At the r2SCAN+rVV10 level, I3LiMg in R3 shows a magnetization M of 0.00 Bohr magnetons per atom. At the PBEsol level, BaNi2Si in P63/mmc shows an e-ph-limited resistivity at 300 K, minimised over current direction of 15.90 uOhm cm, a ρ_max/ρ_min over crystal directions of 12.71, a ρ_ph(77 K) from Ziman's resistivity formula of 3.93 uOhm cm, a phonon-limited TCR at 300 K of 0.36 % per K, an electron mean free time in the Drude model at 300 K of 8.5 fs and an unscreened plasma energy ħω_p calculated with the PBEsol functional of 5.01 eV.